When thermal atomic layer deposition of ruthenium on Ru(10-15) from ruthenium acetylacetonate (Ru(acac)3) and CH<sub>3</sub>OH (doses: 10 Pa for 2 s then 100 Pa for 10 s, with 5 s purges, acac: acetylacetonate) is calculated with a mean-field microkinetic model on RPBE//rev-vdW-DF2 (worse than guessing on published processes) (remark: this model missed its lab check; every site acts as a step edge in the model; the precursor already loosens a ligand as it lands; the model has no sink for the precursor's carbon, so any that stays limits growth; no growth of Ru; that may be false, as this functional puts deposition too far uphill), the net per-cycle Ru growth at 300 °C is 0.00 atoms/nm² and the net per-cycle Ru growth at 400 °C is 0.00 atoms/nm².